Computed values

Crystal	Space group	Functional	E_form [eV atom⁻¹]	lab value
NaLuO2	C2/m	DFT-r2SCAN	-3.06	-
InCsBr4	I-4, no. 82	r2SCAN+rVV10	-1.39	-
V2NbMnO6	R3, no. 146	r2SCAN+rVV10	-2.59	-
NaClO4	P-43m	DFT-HSE06	-0.49	NaClO4 (orthorhombic, Cmcm): formation enthalpy -385.7 kJ/mol (298 K)